DFT results

At the DFT-r2SCAN level, rhombohedral V2RuN (vanadium ruthenium nitride) in #160 shows an imaginary part of the dielectric constant due to interband transitions at 3 eV of 24 and an imaginary part of the dielectric constant due to interband transitions at 5 eV of 8.5.
According to DFT-r2SCAN, monoclinic intermetallic Au5Ga2Sn2 in #12 has an imaginary part of the dielectric constant due to interband transitions at 3 eV of 9.9 and an imaginary part of the dielectric constant due to interband transitions at 5 eV of 4.4.
At the DFT-r2SCAN level, orthorhombic Zr4PtC2 (zirconium platinum carbide) in #63 shows an imaginary part of the dielectric constant due to interband transitions at 0.5 eV of 45, an imaginary part of the dielectric constant due to interband transitions at 0.75 eV of 41, an imaginary part of the dielectric constant due to interband transitions at 1 eV of 36, an imaginary part of the dielectric constant due to interband transitions at 1.25 eV of 28, an imaginary part of the dielectric constant due to interband transitions at 1.5 eV of 21 and an imaginary part of the dielectric constant due to interband transitions at 2 eV of 13.
According to DFT-r2SCAN, Ca2Ni3AlP4 in P-4m2 has an imaginary part of the dielectric constant due to interband transitions at 3 eV of 12 and an imaginary part of the dielectric constant due to interband transitions at 5 eV of 11.